Calculated properties

According to PET-OMat-S (machine-learned potential), Ni2Co4PdPt (space group Pm) has an enthalpy of mixing ΔH_mix from the P3m1 end members NiCo2Pd and NiCo2Pt of -1.657 meV per atom.